Calculated properties

self-trapped holes (a peroxide at charge +2) in amorphous In2O3 (charge +2, as a peroxide ion, with O bonded to In at 2.16 Å, In at 2.22 Å, and O bonded to In at 2.16 Å, In at 2.45 Å, In at 2.52 Å) was studied in r2SCAN meta-GGA (remark: a learned potential made the glass; the holes would rather be in the valence band), where its r(O–O) equals 1.514 Å, its highest harmonic LVM wavenumber of the defect in a rigid host equals 816 cm⁻¹ and its Bader charge averaged over those O atoms equals -0.71 e.
Within r²SCAN+rVV10//rev-vdW-DF2, the reaction CuCl* → Cu* + Cl* on Al-terminated θ-CuAl2(001) precovered with 2.7 Al per nm² (lateral cell area: 1.46 nm²) (remark: the same calculation in rev-vdW-DF2 missed its lab check on clean surfaces' barriers; the saddle has no imaginary mode on a rigid slab) is found to have an Ea,rev (from separately adsorbed products) of 0.48 eV and a transition-state energy relative to the gas-phase reactant of -4.35 eV.
A Sn–C defect pair (Sn_Si–C_i) in elemental silicon-I (charge +1, spin 1/2, about Cs symmetry, nucleus: Si with 1 C at 1.78 Å and 3 Si at 2.31 to 2.65 Å, 1.78 Å from the atom with the most spin) was studied in DD-PBE0 on HSE06 geometries (remark: sensitive to the k-mesh; rough, as it's sensitive to the k-mesh; the isotropic part lacks core polarization), where its isotropic ²⁹Si hyperfine parameter A_iso equals 26.1 MHz and its ²⁹Si dipolar hyperfine coupling T (A∥ = a_iso + 2T) equals -0.62 MHz.
the gas-phase ion-pair formation e⁻ + CuCl(PMe3) → CuCl⁻ + PMe3⁺ + e⁻ was studied in r²SCAN-D4//ωB97X-D3(BJ) (remark: not checked against measurements), where its reaction threshold energy from thermochemistry at 0 K equals 8.56 eV.
the aqueous cleavage of the Si-O bond of Si(OH)2F-OSi(OH)3 (a cluster model of SiO2) by water (helped by H2SO4) (3 further explicit waters, etchant at 1 mol/L, its parts already together, associative path) was studied in LC-ωPBE-D3(BJ)/SMD//B3LYP-D4 (remark: this method missed its lab check), where its relative Gibbs energy of intermediate 3 (adduct, 25 °C, separated reactants = 0) equals 54.7 kJ mol⁻¹, its TS4 Gibbs energy ΔG referenced to the separate reactants at 25 °C (Si–O bond rupture) equals 58.8 kJ mol⁻¹ and its G_rel of the product complex (25 °C, reference: infinitely separated reactants) equals 32.7 kJ mol⁻¹.
Within PBEsol on rescaled r²SCAN geometries, an added hydrogen atom in amorphous Ni50Zr50 (in one cell, at the highest saddle of the easiest endless path, with nearby atoms Ni 1.57, Zr 2.03, Zr 2.10 Å away, without zero-point energy) (remark: the same calculation in r2SCAN missed its lab check on diffusion barriers; for H in metallic glasses such barriers are mostly above the measured ones; a learned potential made the glass) is found to have a permeation activation energy EP per atom with respect to H2 gas of -0.24 eV and an activation energy for diffusion of 0.68 eV.
adsorbed SiCH3 on Si-terminated tetragonal WSi2(112) was studied in rev-vdW-DF2, where its Bader charge on the adsorbate (net) equals 0.17 e, its adsorbate-induced work function change, one adsorbate per 1.24 nm² equals -0.39 eV and its wavenumber of the stiffest harmonic adsorbate mode equals 3033 cm⁻¹.
The removal of one surface atom as SO(g) on structure obtained from a monolayer of MoS2 by exchanging 0.7 S/nm² for 2 O apiece (A = 1.40 nm² per surface cell) was studied in r²SCAN+rVV10 (remark: not checked against measurements; an upper bound), where its energy cost of removal at the easiest site found, with any ligands abstracted from the surface equals 3.76 eV.
Ti adatom on a free-standing 1H-NbS2 monolayer with a V_S2 column vacancy (top and bottom S of the same column missing) (at its final position after adsorption) was studied in rev-vdW-DF2 (remark: the same calculation in r2SCAN+rVV10 missed its lab check), where its distance from the sheet's mid-plane equals 2.05 Å.
V_Ga close to the coherent Al0.5Ga0.5N/GaN(0001) heterointerface, Al0.5Ga0.5N strained to GaN (6.0 Å inside Al0.5Ga0.5N, measured from interface 2 with the N-polar (000-1) face of GaN, bonded to 4 N) was studied in r2SCAN meta-GGA (remark: one site in one model; one charge is only metastable; the defect moves or rebonds away from this site; the same calculation in HSE06 missed its lab check), where its (+3/0) charge transition level above the VBM of GaN equals -0.27 eV.
single Ta atom on freestanding 1T-ZrS2 monolayer with two S vacancies at nearest sites on opposite faces was studied in HSE06+rVV10 on r²SCAN+rVV10 geometries (remark: the same calculation in r2SCAN+rVV10 missed its lab check; includes a lasting relaxation of the sheet; the empty opening is metastable; a lower state that displaces an atom of the sheet isn't counted), where its binding energy at the most stable site, relative to the free atom (positive = bound) equals 6.19 eV and its energy of the most strongly bound site measured from the adatom state on the pristine sheet equals -0.52 eV.
the reaction CF3C(O)2CHC(CF3)O* → hfac* + O* on Ru(0001) (hfac: hexafluoroacetylacetonate) was studied in rev-vdW-DF2 (remark: this method missed its lab check), where its activation barrier relative to the adsorbed reactant equals 0.25 eV.
layered hexagonal AlN (constrained planar) with 41.7% of the cations replaced by Sc in complete columns along the c axis (fully relaxed Al28Sc20N48 supercell) was studied in r²SCAN+rVV10, where its a equals 3.450 Å and its c-axis lattice parameter equals 4.352 Å.
An O atom (bonded to 1 In, 1 Ga and 1 Zn; 3.45 Å from the defect) at interstitial H (charge -1; as a hydroxyl; nearest metals Ga at 2.4 Å, Ga at 2.5 Å, Zn at 2.5 Å, Zn at 3.2 Å and In at 3.4 Å) in low-density a-InGaZnO4 model with ρ = 4.75 g·cm⁻³ was studied in HSE06 on r²SCAN geometries (remark: such values missed their lab check; a learned potential made the glass; metals trap two of the electrons, and in HSE06 such forms are almost never as stable as charge +1; includes a lasting rearrangement of the glass), where its NQCC C_Q for ¹⁷O equals 4.51 MHz.
Within transition-state theory on optB88-vdW//r²SCAN+rVV10, the reaction Ru(C5H5)* + H2 → RuH(C5H5)* + H* (with that H on an atom that held the fragment) on TiN(111), with a full layer of O in the places of the next N, and H on one O in three, carrying the product of O-H* + RuCp2 → O-Ru(C5H5)* + CpH (A = 0.93 nm², P = 10 Pa) (remark: not checked against measurements; the product can fall back, so it assumes a further step that takes 1 s) is found to have a log10(r_net / s⁻¹) per site at 150 °C, competing reactions neglected of -18.1, a log10(r_net / s⁻¹) per site at 250 °C, competing reactions neglected of -16.7, a log10(r_net / s⁻¹) per site at 350 °C, competing reactions neglected of -15.8 and a log10(r_net / s⁻¹) per site at 450 °C, competing reactions neglected of -15.1.
orthorhombic Pbca (antipolar) ZrO2 doped with Mo at a 6.25% cation-site fraction, charge balanced by cation vacancies at a 3.12% cation-site fraction (cell and ions relaxed to zero stress, single Zr29Mo2O64 SQS cell) was studied in r²SCAN+rVV10, where its average Bader charge of Mo equals 2.83 e, its average Bader charge of Zr equals 2.69 e and its average Bader charge of O equals -1.31 e.
Within HSE06 hybrid DFT, orthorhombic elemental iodine [Immm, orthorhombic] (r²SCAN geometry, a < b < c setting) (remark: without dispersion, so weakly bound layers or chains may lie too far apart; the lattice has imaginary phonons at 295 K in one or more functionals) is found to have a Fermi velocity averaged over the Fermi surface of 14.9 ×10⁵ m/s.
Within r²SCAN-D4//ωB97X-D3(BJ), the gas-phase dissociative electron attachment e⁻ + HfPh(OMe)3 → HfPh(OMe)2 + OCH3⁻ (remark: not checked against measurements) is found to have a reaction threshold energy from thermochemistry at 0 K of 3.73 eV.
the gas-phase ion-pair formation e⁻ + Mn(CO)4 → Mn(CO)3⁻ + CO⁺ + e⁻ was studied in B2GP-PLYP-D3(BJ)//ωB97X-D3(BJ) (remark: not checked against measurements; the double hybrid and the other functionals disagree; a ground state's spin is unsure; spin-contaminated), where its reaction threshold energy from thermochemistry at 0 K equals 15.56 eV.
Within harmonic transition-state theory on RPBE//rev-vdW-DF2, the surface reaction CH3C_ads → CH3_ads + C_ads at the Al/Sc-terminated (111) surface of Al3Sc (remark: an adsorbed atom has sunk below the surface) is found to have a log10 of the reverse reaction rate per site in s⁻¹ at unit coverages and 300 °C of -3.9.
Within RPBE//rev-vdW-DF2, the reaction CH2CHC(O)CHCHCCH* → CHCHC(O)CHCHCCH* + H* on Mo(110) is found to have an activation barrier relative to the adsorbed reactant of 0.57 eV and a transition-state energy relative to the gas-phase reactant of -4.32 eV.
interstitial H inside the layer in free-standing monolayer InSe was studied in HSE06 hybrid DFT (remark: such sites, shapes and spins missed their lab check), where its net spin magnetic moment (q = -1) equals 0.0 Bohr magnetons, its nearest-neighbor distance of the H atom (to In) in the -1 charge state equals 2.19 Å and its Bader charge of the H atom in charge state -1 equals -0.55 e.
Within r²SCAN-D4//ωB97X-D3(BJ), the gas-phase ion-pair formation e⁻ + Mg(NH2)(OiPr) → Mg(OiPr)⁺ (rearranged) + NH2⁻ + e⁻ (remark: not checked against measurements) is found to have a reaction threshold energy from thermochemistry at 0 K of 9.89 eV.
Within r²SCAN ΔSCF, an O atom (of a hydroxyl; neighbours Zn at 1.98 Å (which has 4 O), In at 2.06 Å (5 O); H at 0.985 Å; 0.99 Å from the defect) at interstitial H (charge +1; as a hydroxyl; nearest metals Zn at 2.3 Å, Ga at 2.5 Å, Zn at 2.5 Å, In at 2.6 Å and Zn at 2.9 Å) in a-InGaZnO (In:Ga:Zn = 1:1:4) (remark: a learned potential made the glass; includes a lasting rearrangement of the glass; without the cell's charged background, about 0.2 eV higher per unit of positive charge) is found to have an O 1s core-level shift (CLS) from the mean O binding energy in the pristine film of 1.03 eV.